crystal, system, method, remark, equilibrium defect charge state across the full band gap of GaN [e]
N3≡Ga• + NH2 near the polar-face SiO2/GaN interface, "distance from interface 1 0.7 Å, within GaN, (0001) Ga-face in contact with SiO2", TASK, one site in one model; shallow levels aren't counted; a lower structure may be missing; the passivant also bonds to other atoms; its depth differs with its charge, 0.00
"gallium dangling bond back-bonded to three N atoms with an H atom added, near the interface of HfO2 on GaN(0001)", "distance from interface 1 0.7 Å, within GaN, (0001) Ga-face in contact with HfO2", HSE, one site in one model; shallow levels aren't counted; a lower structure may be missing; a form with H as a separate proton is probably lower, 0.00
Ga vacancy plus 3 H near the interface of Al2O3 on GaN(0001), "distance from interface 1 0.8 Å, within GaN, (0001) Ga-face in contact with Al2O3", TASK, one site in one model; shallow levels aren't counted, 0.00